Computed values

formula	space group	system	theory	result
Ni7Al3	C2/m	(010) surface, 3.6 Å film	DFT-r2SCAN	density of states within about 0.2 eV of the Fermi level 1.017 states/eV per atom
BaCo2Si2	I4/mmm	(101) surface, 11.1 Å film	DFT-HSE06	density of states within about 0.2 eV of the Fermi level 0.238 states/eV per atom
trigonal Ca2Cu4SiGe	P-3m1, No. 164	-	DFT-PBEsol	elastic constant C33 96.32 GPa; elastic constant C44 23.04 GPa; Poisson's ratio (Hill average) 0.258; longitudinal speed of sound in a polycrystal 4.910 km/s; transverse speed of sound in a polycrystal 2.805 km/s; elastic Debye temperature 356.2 K
YZrZn	Cmcm	Hf substituting for Zr, 1 in 12	DFT-r2SCAN	substitution energy 0.10 eV